Simulation summary

According to r²SCAN+rVV10, F2/hydroxylated α-Al2O3(0001), bridging OH density 15.3 nm⁻² (coverage 0.73 per nm², reacted: split into F (on O) and HF (with H from the surface, unbound), 1 F-F bond opened) has a shortest bond from adsorbate F to surface O of 1.45 Å, a shortest bond from adsorbate F to surface H of 1.01 Å and a shortest hydrogen bond (F-H···O, from the adsorbate's H to the acceptor) of 1.40 Å.